Simulation summary

When In substituting for Si at the PtSi(001)/Si(001) interface (0.84×10¹⁴ per cm²) is calculated with DFT-r2SCAN (remark: an idealized interface; this method failed its lab check), the impurity energy at the interface relative to the Si interior is -1.79 eV, the bulk-to-interface segregation energy ΔE_seg (PtSi bulk reference) is -0.53 eV and the partition energy ΔE_part (PtSi − Si) is -1.25 eV.